Task: estimate the rMS-RPBEl result for Ag₃Hg₂In₃Te₄Se₄ (space group P2, No. 3) (remark: doubtful: it includes the strain energy of another functional's geometry).
Answer: mixing enthalpy with respect to P4̄ Ag₃Hg₂In₃Te₈ and P4̄ Ag₃Hg₂In₃Se₈ 11.08 meV atom⁻¹

Task: estimate the PBEsol result for the (11-20) surface of Ti4C3Bi (space group R-3m) (7.9 Å film).
Answer: calculated electronic band gap 0.00 eV